Simulation summary

With r2SCAN-L, we obtain for Ru2IrNi2Al5 (space group P4mm, #99) (+1.5% [100] uniaxial strain) an average DOS within approximately ±0.2 eV of the Fermi level of 0.414 states/eV per atom.

Calculations on Ca2RhCuGa (space group Imm2) with HISS yield a volume of 21.1 Å³ per atom.

Calculations on LaZn2Ge2 (space group C2/m, #12) with DFT (PBEsol) yield an average DOS within approximately ±0.2 eV of the Fermi level of 0.384 states/eV per atom, a Voigt–Reuss–Hill shear modulus of 27.58 GPa, a Hill-averaged Young's modulus of 74.40 GPa, an isotropically averaged Drude plasma energy of 5.279 eV, an orientation-averaged ρλ product of 13.25 10⁻¹⁶ Ω m² and a VRH Poisson's ratio of 0.349.

With SCAN+rVV10, we obtain for RhIn (space group P63/mmc, #194) (with the lattice vectors of PdIn) (remark: doubtful) an average Fermi velocity of 2.452 10⁵ m/s.

Calculations on LaNiCuGa (space group R3m) with rev-vdW-DF2 yield an average DOS within approximately ±0.2 eV of the Fermi level of 0.708 states/eV per atom and an average Fermi velocity of 3.939 10⁵ m/s.

Calculations on RuCu (space group P4mm, #99) with PET-OMat-S (machine-learned potential) (remark: without LO-TO splitting) yield a maximum zone-center phonon frequency (no LO-TO splitting) of 261 cm-1.

Calculations on CdInPSe (space group R3m) (-4.5% uniaxial strain along [0001]) with SCAN0 yield a calculated lowest direct band-gap energy E_dir of 1.932 eV.

Calculations on CsK3H4 (space group I4/mmm) (at 3 GPa) with DFT (PBEsol) yield a static εr of 9.6.

Calculations on In2GaN3 (space group P-3m1, #164) (-1.5% [0001] uniaxial strain) with QSGW yield a calculated lowest direct band-gap energy E_dir of 1.917 eV.

With r2SCAN meta-GGA, we obtain for 10H-SiC (space group P3m1, #156) a minimum optical phonon frequency ω_min at the Γ point (imaginary modes negative) of 93.99 cm-1, an average high-frequency dielectric constant of 6.612, an isotropically averaged refractive index n(λ → ∞) of 2.571 and a refractive index difference ne − no of 0.043. In experiments on SiC (phase not stated), the electronic permittivity is 6.7 (approximate), the refractive index is 2.65 (powder) and the size of the birefringence is 0.043 (visible).

Calculations on TaNbAsBi (space group Pc) with r2SCAN meta-GGA yield a minimum optical phonon frequency ω_min at the Γ point (imaginary modes negative) of 65.71 cm-1.

Calculations on BeZn3SeTe2S (space group Pmm2, #25) with r2SCAN+D3(BJ) yield an average high-frequency dielectric constant of 6.729 and an isotropically averaged refractive index n(λ → ∞) of 2.594.

Calculations on Ti2MoGa (space group P4/mmm, #123) with PET-OMat-S (machine-learned potential) yield a volume of 15.9 Å³ per atom.

With DFT (PBEsol), we obtain for Rh2PdZn3 (space group P4/mmm, #123) (P = 4 GPa) a volume of 13.0 Å³ per atom.

Calculations on Mn3HgTe4 (space group P1, #1) (-3% [010] uniaxial strain) with PBEsol+DMFT yield a largest persistent d-electron local moment in the paramagnet of 4.804 μB and a largest equal-time local magnetic moment of any d shell of 4.824 μB.

With r2SCAN meta-GGA, we obtain for BaSrAg4Ge2Si2 (space group Amm2, #38) ((001)-plane biaxial strain: +1.5%) a volume of 22.0 Å³ per atom.

With DFT-LDA, we obtain for FePtNi10 (space group C2/m) a net magnetization of 0.76 μ_B/atom.

Calculations on In3GaAsPSb2 (space group Cm, #8) ((001)-plane biaxial strain: -0.5%) with r2SCAN meta-GGA yield a lattice parameter a of 14.37 Å, a unit cell dimension b of 4.342 Å, a cell parameter along the c axis of 7.610 Å, a ρ of 5.417 g/cm³, an avg. NN distance rNN of 2.560 Å and a shortest In–X distance (X in the first shell) of 2.615 Å.

With SevenNet-0 (machine-learned potential), we obtain for Hf2AlN (space group R-3m, #166) a minimum optical phonon frequency ω_min at the Γ point (imaginary modes negative) of 93.97 cm-1.

Calculations on Cu2GaBS4 (space group I-4, #82) (+4.5% [100] uniaxial strain) with rev-vdW-DF2 yield a strain energy Es of 8.262 meV atom⁻¹ and a longitudinal stress in uniaxial tension (+) or compression (−) of 3.705 GPa.

Calculations on Ba4RhAsBrCl (space group P2/m, #10) with WC (remark: doubtful) yield a hole conductivity effective mass (directional harmonic mean) of 0.877 m₀.

Calculations on ZrPtCoAl (space group F-43m, #216) with HISS (remark: not the ground state) yield a minimum optical phonon frequency ω_min at the Γ point (imaginary modes negative) of 149.2 cm-1.

With DFT (PBEsol), we obtain for KLiSe (space group Pnma, #62) a compression modulus of 24 GPa.

With r2SCAN+D3(BJ), we obtain for trigonal Se (space group P3121) a ρ of 4.855 g/cm³. In the lab, it shows a density of 4.79 g/cm³ (hexagonal (metallic)).